Mo(110) slab with a p(2×1) array of O adatoms in threefold-coordinated hollows (½ monolayer), O atom (bonded to C) of intact adsorbed tricarbonyl(2,3-dimethylbutadiene)ruthenium, adsorbed at a surface density of 0.89 × 10¹⁴ per cm² by r2SCAN on r2SCAN+rVV10 geometries (remark: at best metastable, as a reacted form is lower) → ground-state q_Bader(O) -1.13 e, Bader charge on core-ionised O, counting the hole's positive charge -0.71 e, increase in the adsorbate's Bader electron population with the core hole (an overestimate of the charge transfer) 0.81
a-HfO2/a-SiO2 MIM structure (TiN(001) electrodes, added O dose of 1.7 × 10¹⁴ atoms/cm²), interstitial O (2.0 Å into the amorphous SiO2 from the electrode's outer plane; nearest its centre are O at 0.0 Å, Ti at 1.7 Å and Si at 1.8 Å) in a stack by PBEsol on r2SCAN geometries (remark: atoms' shifts narrowly missed their lab check; one small model of the interface) → defect-induced Ti 2p core-level binding-energy shift without final-state effects, for an individual atom 1.7 Å from the defect centre -0.02 eV, defect-induced Si 2p core-level binding-energy shift without final-state effects, for an individual atom 1.8 Å from the defect centre -0.62 eV, defect-induced O 1s XPS binding energy shift in the initial-state approximation, averaged over the 2 atoms forming the lower-valued of 2 sets located 2.4 Å from the center of the defect -1.08 eV, change in O 1s binding energy on introducing the defect (initial-state model, single atom, higher in value of 2 kinds of site 2.4 Å from the defect centre) -1.00 eV, defect-induced N 1s core-level binding-energy shift without final-state effects, for an individual atom 2.8 Å from the defect centre -0.21 eV, defect-induced N 1s core-level binding-energy shift without final-state effects, for an individual atom 2.9 Å from the defect centre -0.20 eV
NiRhP in P4/nmm, r2SCAN structure by r2SCAN+SOC → ρλ along the a axis at constant λ 30.1 ×10⁻¹⁶ Ω m², (ρ₀λ)_c, constant mean free path 34.5 ×10⁻¹⁶ Ω m², resistivity scaling figure of merit ρλ (constant-λ approximation, from orientation-averaged σ) 31.5 ×10⁻¹⁶ Ω m²
the aqueous cleavage of the Si-Ge bond of SiH(GeH3)F-GeH3 (a cluster model of SiGe) by F⁻, 3 further explicit waters, etchant at 1 mol/L, associative path by r2SCAN-D4/SMD//B3LYP-D4 (remark: this method missed its lab check) → reactant-complex free energy at 25 °C, referenced to the free reactants 32.3 kJ mol⁻¹, Gibbs free energy of the first intermediate (adduct) relative to the separated reactants at 25 °C 4.5 kJ mol⁻¹, ΔG‡(TS2) with respect to the separated reactants for Si–Ge bond scission at 25 °C 41.9 kJ mol⁻¹, ΔG(separated reactants → Int2) at 25 °C, with the bond cleaved and a new substituent on the central atom 37.0 kJ mol⁻¹, relative Gibbs energy of IM3 at 25 °C (bond broken, new group bound to the center, separated reactants = 0) 33.9 kJ mol⁻¹, Gibbs free energy change at 25 °C from the separated reactants to transition state 4 (H-transfer step) 25.0 kJ mol⁻¹
amorphous InGaZnO4, O atom (bonded to 2 Ga and 1 Zn; 3.92 Å from the defect) at an O vacancy (charge 0; the missing O was bonded to 1 Ga and 3 Zn; nearest metals Zn at 1.7 Å, Zn at 1.8 Å, Ga at 1.8 Å, Zn at 2.6 Å and In at 3.4 Å) by r2SCAN (remark: not checked against measurements; a learned potential made the glass; with the core hole its sign may differ) → O 1s binding energy shift in the initial-state approximation, relative to the O mean in the pristine film 0.08 eV, O 1s binding energy shift in the initial-state approximation, relative to the same atom without the defect -0.02 eV
β-Si3N4(0001) (NH2: 6.0 nm⁻², NH: 6.0 nm⁻²), band of the antisymmetric deformation of CH3 bonded to Si (4 modes per cell) at the reacting site after the step N-H* + SiMe3(NMe2) → N-SiMe2(NMe2)* + CH4, 1.5 nm² supercell by r2SCAN+rVV10 (remark: the product may have lower forms) → fraction of the band's vibrational character from the assigned motion 77 %
H-covered AlN(0001), reaction GaCH3(g) + H* → GaH(CH3)* (insertion in a surface bond) at a surface Al atom, H on three top atoms in four, 1.00 nm² cell by transition-state theory on RPBE//r2SCAN+rVV10 (remark: not checked against measurements; the saddle may be that of another motion) → log10 of the reaction rate per free site in s⁻¹ from the gas at 1 Torr and 1600 °C 3.2, log₁₀ of the first-order rate constant for reaction from the adsorbed state, in s⁻¹, at 1100 °C 7.7, log₁₀ of the first-order rate constant for reaction from the adsorbed state, in s⁻¹, at 1350 °C 8.5, log₁₀ of the first-order rate constant for reaction from the adsorbed state, in s⁻¹, at 1600 °C 9.1
bare RuAl(110), Cl atom (bonded to Al and 2 Ru of the surface) of reacted SiH2Cl2 (split into ClSi (on Ru), 2 × H (on Ru) and Cl (on Al and Ru)), coverage 1.00 per nm² by r2SCAN ΔSCF on r2SCAN+rVV10 geometries (remark: its lab check passed, but had no case like this; other products may be lower) → Cl 2p3/2 core-electron binding energy (CEBE) from EF on a scale anchored to one measured line 198.84 eV